clean GaN(10-10) surface, surface Ga atom (bonded to 3 N, and to N of the adsorbate; 0.1 Å below the adsorbate-free surface's top heavy atom) beside intact adsorbed aniline, coverage 1.01 per nm² | r2SCAN+rVV10 | distance from Ga to its nearest bonded N neighbour 1.84 Å | largest bond length d(Ga–N) 1.93 Å | Ga–N bond length to the adsorbate 2.10 Å